Calculated properties

Compound  Symmetry  System  Theory  Remark  Work function φ [eV]
Ru2Co2NiSi10  -  (110) slab, ~9 Å thick, indexed on the ordered crystal's axes, outermost Co replaced by Ir  HSE06  doubtful: this k-mesh is coarse for a metal  5.0
Ca4ZrPd5  -  (110) film, about 10 Å thick ({110} on the underlying cubic axes), with La for the outermost Ca  HSE06  -  2.9
Pd2Se3  R-3c, no. 167  (0001) face, film thickness 8.2 Å  OFR2  -  5.2
Pu  Fddd  (100) surface, 9.6 Å film  r²SCAN+SOC  -  3.2
BaPdP  -  (11-20) film, about 8 Å thick (on the ordered crystal's own axes), with La for the outermost Ba  PBEsol  -  3.8
AgAl3  P4/nmm  (110) surface, 6.1 Å film  r²SCAN  -  4.5
Ba2TaO4  I4/mmm, no. 139  (001) face, film thickness 6.6 Å  HSE06  -  2.5
CrB-type ScGa  -  (100) face, film thickness 4.0 Å  PBEsol  -  3.5
Zr3RuRh2  P-3m1, no. 164  (10-10) face, film thickness 4.0 Å  r²SCAN  -  3.5
Ag2CrO2  -  (10-10) slab, approximately 10 Å thick, with Na on the outermost Ag sites  PBEsol  -  3.0
ZrAuGa  P-6m2  (11-20) surface, 8.7 Å film  optB88-vdW  -  4.7
Cs2VCl4Br2  I4/mmm, no. 139  (100) face, film thickness 11.0 Å  PBEsol  -  5.5
Mn5Ga6  Immm, no. 71  (010) face, film thickness 9.2 Å  PBEsol  -  4.2
Sc5Ag4In  P4/mmm, no. 123  (110) face, film thickness 9.6 Å  HSE06  -  3.8
Ca2YAu3  Cmmm, no. 65  (010) face, film thickness 7.6 Å  LDA  -  2.3
BaPdCuSi  R3m, no. 160  (11-20) face, film thickness 8.4 Å  MS1  -  2.9
Pd3Zn2Al2  R-3m, no. 166  (0001) face, film thickness 6.8 Å  PBEsol  -  4.2
Sc2PdCu2  I4/mmm, no. 139  (100) face, film thickness 9.9 Å  r²SCAN  -  3.7
Zr3Se4  -  (001) slab, approximately 12 Å thick, with Te on the outermost Se sites  LDA  -  4.8
Co2PdNi2  -  (10-11) slab, ~9 Å thick, indexed on the ordered crystal's axes, outermost Pd replaced by Pt  r²SCAN  -  4.8
Ru4Rh3Ni  P-6m2, no. 187  (11-20) face, film thickness 6.7 Å  r²SCAN+rVV10  -  4.5
MgScHf  -  (100) film, about 8 Å thick, with Zn for the outermost Mg  HSE06  -  3.5
TaNb2VN4  P-6m2  (11-20) surface, 5.8 Å film  r²SCAN  doubtful  4.0
HfOsAs  P-62m, no. 189  (10-10) face, film thickness 5.6 Å  HSE06  -  4.1
Sc3TiIr4  P4/mmm, no. 123  (110) face, film thickness 8.7 Å  PBEsol  -  4.3
ordered Sr0.5Ca0.5Ag  P4/mmm, no. 123  (110) face, film thickness 8.0 Å  PBEsol  -  2.8
La3NTeSe  P21/m, no. 11  (110) face, film thickness 11.4 Å  PBEsol  -  2.7
AgS2  Pa-3, no. 205  (001) face, film thickness 12.2 Å  vdW-DF-cx  -  5.2
TaNb2Al9  C2/m, no. 12  (100) face, film thickness 8.5 Å  optB88-vdW  -  4.0
Sc4Ag2ZnGa  R-3m  (11-20) surface, 4.7 Å film  PBEsol  -  3.8
TaIr3  R-3m, no. 166  (0001) face, film thickness 17.8 Å  LDA  -  5.2
Ca2GaSi  Amm2, no. 38  (010) face, film thickness 4.4 Å  PBEsol  -  2.1